Simulation summary

| Crystal | System | Theory | min. Ni-Al bond distance [Å] | Maximum bond distance r<sub>max</sub>(Ni–Al) [Å] | Shortest Ni–Ni bond length [Å] | max. Ni-Ni bond distance [Å] | Surface–adsorbate Ni–Si bond length [Å] |
|---|---|---|---|---|---|---|---|
| pristine NiAl(110) | surface Ni atom (bonded to 6 Al and 4 Ni, and to Si of the adsorbate; 0.1 Å below the adsorbate-free surface's top heavy atom; one of 2 alike) beside intact adsorbed SiF2, surface coverage 1.08 nm⁻² | r²SCAN+rVV10 | 2.44 | 2.52 | 2.68 | 2.95 | 2.24 |